Calculated properties

compound; system; functional; remark; isotropic static electronic polarizability [Å³]
gaseous Ta(O)Me; name: methyloxotantalum; ωB97M-V without VV10//ωB97X-D3(BJ); "not checked against measurements; spin-contaminated"; 11.8
gaseous SnOCl2; name: dichlorooxotin; ωB97M-V without VV10//ωB97X-D3(BJ); not checked against measurements; 10.3